crystal	space group	system	functional	remark	isotropic hyperfine coupling A_iso of the ⁷³Ge nucleus [MHz]	uniaxial part (A∥ − A_iso)/2 of the Ge-73 hyperfine tensor [MHz]
diamond-cubic Ge	#227	Cr_Ge, at the measured lattice, charge -1, spin 3/2, about C3v symmetry, nucleus: Ge with 4 Ge at 2.45 to 2.46 Å, 3.97 Å from the atom with the most spin, mean of 6 alike	r²SCAN on HSE06 geometries	may be spin-contaminated; sensitive to the k-mesh; the isotropic part lacks core polarization	-2.38	0.22